Sr$_{4}$MgO$_{5}$ (I4/mmm) by MACE-MPA-0 (machine-learned potential) -> lowest optical-branch frequency at the BZ center (negative for an imaginary mode) -231.7 cm⁻¹
laitakarite (Bi$_{4}$Se$_{3}$), uniaxial [1$\bar{1}$00] strain of -4.5% by rVV10 (remark: without LO-TO splitting) -> highest-frequency Γ mode without LO–TO splitting 157 cm⁻¹